Calculated properties

crystal; symmetry; theory; density-of-states mass of conduction electrons [mₑ]; NC (300 K) [cm^-3]; energy of the next conduction band above the lowest one [eV]; effective mass of a hole (m*h) [mₑ]; hole DOS mass mdh [mₑ]; effective density of states in the valence band at room temperature [cm^-3]
jarandolite CaB3O7H3; -; r2SCAN; 0.62; 1.2e+19; 0.99; 9.5; 8.3; 6e+20
thallium erbium fluoride Tl2ErF5; Immm, no. 71; r2SCAN; 1.0; 2.7e+19; 1.34; 2.1; 6.0; 3.7e+20